Crystal; Space group; Case; Method; Result
tetragonal Cs2CoO2; I4/mmm; -; PBEsol; largest local spin magnetic moment μ_spin 2.264 μB
hexagonal ZnSe; -; +2.4% biaxial strain in the (10-10) plane; Stillinger-Weber (force field); lowest optical phonon frequency at Γ (imaginary shown as negative) 82.50 cm^-1
tetragonal NbTiO4; I-4m2; -; HSEsol; magnetic moment 0.10 Bohr magnetons per atom
monoclinic ordered Cd0.75Zn0.25Te; Cm; -; LDA; "theoretical density 6.004 g/cm^3; mean NN distance 2.693 angstrom; lattice parameter a 14.83 angstrom; b-axis lattice constant 4.462 angstrom; lattice parameter c 7.747 angstrom; ∠(a, c) of the conventional cell 99.92 °"